Simulation summary

Task: estimate the r2SCAN+rVV10 result for a free-standing (111) film of 5 cation layers cut from cubic P-43m ZrO2 (with 2 × (O replaced by NH) on each face per 45 Å² cell) (remark: not checked against measurements; the film left that phase as it relaxed, and what it became depends on the search).
Answer: surface excess stress per side of the slab, parallel to the 7.22 Å cell axis (negative if compressive) 4.08 N/m, surface excess stress per side of the slab, at right angles to the 7.22 Å cell axis (negative if compressive) 5.04 N/m and magnitude of the shear component of the excess stress per face along the 7.22 Å axis 0.82 N/m

Task: estimate the HSE06 on r2SCAN geometries result for an O atom (neighbours Ga at 1.83 Å (which has 4 O), In at 2.08 Å (5 O), In at 2.08 Å (4 O); 2.09 Å from the defect) at an O vacancy holding one H (charge +1; as H on metal; the missing O was bonded to 4 In; nearest metals In at 2.1 Å, In at 2.2 Å, In at 2.3 Å, Ga at 3.3 Å and In at 3.6 Å) in amorphous In-Ga oxide (In:Ga = 1:2) (remark: such values missed their lab check; a learned potential made the glass).
Answer: nuclear quadrupole coupling constant C_Q of ¹⁷O 5.80 MHz and electric-field-gradient (EFG) asymmetry η 0.41

Q: What does rev-vdW-DF2//r2SCAN+rVV10 give for the reaction O-H* + Hf(NMe2)4 → O-Hf(NMe2)3* + HNMe2 (Hf(NMe2)4 = tetrakis(dimethylamido)hafnium) at a full inhibitor layer of aniline (bound by aniline + OH* → C6H6N* + H2O; 3.9 per nm²), less one molecule per cell, on amorphous Ta2O5 film surface with an areal OH density of 4.7/nm² (supercell area of 1.27 nm²) (remark: not checked against measurements; one patch of a glass that a learned potential made; the slab has a lower form)?
A: The ΔEr for forming the adsorbed products from the non-interacting reactants is -1.48 eV and the overall reaction energy, separated reactants to separated products is -1.20 eV.

Q: What does r2SCAN+rVV10 on rescaled PBEsol geometries give for the (13 11 -1)-oriented surface of cubic copper in Fm-3m (non-reconstructed, misoriented from the (110) plane) (remark: not checked against measurements)?
A: The surface formation energy is 2.13 J/m².

Task: estimate the ωB97X-D3(BJ) result for gaseous WO2S (name: dioxosulfidotungsten).
Answer: ω_harm (mode 1 of 6, numbered by increasing wavenumber) 220 cm^-1, ω_harm (mode 2 of 6, numbered by increasing wavenumber) 251 cm^-1, ω_harm (mode 3 of 6, numbered by increasing wavenumber) 339 cm^-1, ω_harm (mode 4 of 6, numbered by increasing wavenumber) 562 cm^-1, ω_harm (mode 5 of 6, numbered by increasing wavenumber) 995 cm^-1 and ω_harm (mode 6 of 6, numbered by increasing wavenumber) 1053 cm^-1

Task: estimate the transition-state theory on optB88-vdW//r2SCAN+rVV10 result for the reaction O-H* + MoO2Cl2 → O-MoO2Cl* + HCl at a full inhibitor layer of trichloro(propyl)silane (bound by Si(nPr)Cl3 + H* → SiC3H7Cl2* + HCl; 2.7 per nm²) on amorphous Al2O3 film surface with an areal OH density of 7.2/nm² (1.11 nm² surface unit cell, gas-phase pressure of 10 Pa) (remark: not checked against measurements; from a constrained structure, not a true saddle; one patch of a glass that a learned potential made; the slab has a lower form; with estimated vibrations).
Answer: activation energy for reaction out of the adsorbed state from the Arrhenius equation at 400 °C 1.05 eV, log10 of the first-order rate constant for reaction of the adsorbed species, in s⁻¹, at 400 °C 3.5 and log10 of the reactive sticking coefficient at 400 °C -7.5

Q: What does r2SCAN-D4//ωB97X-D3(BJ) give for the gas-phase dissociative ionization e⁻ + SiCl3(NHtBu) → SiCl2(NHtBu) + Cl⁺ + 2 e⁻ (remark: not checked against measurements)?
A: The thermodynamic threshold (T = 0 K) is 17.64 eV.

Task: estimate the r²SCAN result for F at the (10-11)[1-210] symmetric tilt grain boundary in hcp Ru (substitutional (Ru replaced), solute loading 2.53 atoms per nm²).
Answer: d_min(F-Ru) 2.15 Å, net Bader charge of the F solute atom -0.71 e and expansion normal to the boundary relative to the clean boundary -0.01 Å

Task: estimate the r2SCAN with semicore states result for a Ga atom (bonded to 4 O at 1.80 to 1.90 Å) in amorphous ternary oxide containing gallium and zinc in a mole ratio of 1 to 2 (pristine structure from quench run 2) (remark: such values missed their lab check; a learned potential made the glass; the sign means little, as η is near 1).
Answer: ⁷¹Ga quadrupolar coupling constant C_Q 15.3 MHz

Task: estimate the RPBE ΔSCF on r2SCAN+rVV10 geometries result for an O atom (bonded to C, and to Ir of the surface; one of 2 alike) of intact adsorbed W(CO)6 on bare (111)-oriented iridium surface (adsorption density 0.98 nm⁻²) (remark: its lab check passed, but had no case like this; at best metastable, as a reacted form is lower).
Answer: O 1s core-electron binding energy (CEBE) from EF on a scale anchored to one measured line 531.24 eV

Q: What does PBEsol on HSE06 geometries give for Ga on Si's site next to Sn on Si's site in diamond cubic Si in Fd-3m (charge 0, spin 1/2, about C3v symmetry, nucleus: Si with 4 Si at 2.35 to 2.36 Å, 7.74 Å from the atom with the most spin, mean of 3 alike) (remark: probably depends on the cell's size)?
A: The integrated spin magnetization in the atom's Voronoi volume is 0.011 electrons.

Task: estimate the PBE0-D3(BJ) result for gaseous Si(NMe2)3(O2CH).
Answer: Si-N bond length (central atom to ligand) 1.699 Å, shortest Si–O bond distance between the central atom and a ligand 1.712 Å, largest Si-O separation between central Si and a ligand O 3.089 Å, IAO charge on the central Si 1.56 e and QTAIM atomic charge q(Si) at the central atom 3.18 e